Calculated properties

Ag₂HgSiTe₄ in Pmn2₁
functional: MACE-MPA-0 (machine-learned potential)
formation energy per atom: -0.15 eV/atom